Simulation summary

Task: estimate the hybrid DFT (HSE06) result for Tl2Pd3Se4 (#14).
Answer: net spin moment 0.00 μB/atom

Task: estimate the r2SCAN+rVV10 result for Rb9In5As8 (Ccce).
Answer: cell volume per atom 33.5 Å3/atom